We ran r²SCAN+rVV10 on a neutral Co vacancy in CoTeBr [Cm] (36-atom cell) and found that its mean outward shift of the defect site's first shell of neighbours is 0.106 Å and its largest shift of a host atom is 0.151 Å.